ZrTi3Nb2Sb2 in I4mm by PET-OMat-S (machine-learned potential) -> polycrystalline transverse sound velocity 2.609 km s⁻¹, elastic-constant Debye temperature TD 325.5 K
Li6AgPdGa4Al6 in P-62m by PBEsol -> polycrystalline transverse sound velocity 2.928 km s⁻¹, elastic-constant Debye temperature TD 389.4 K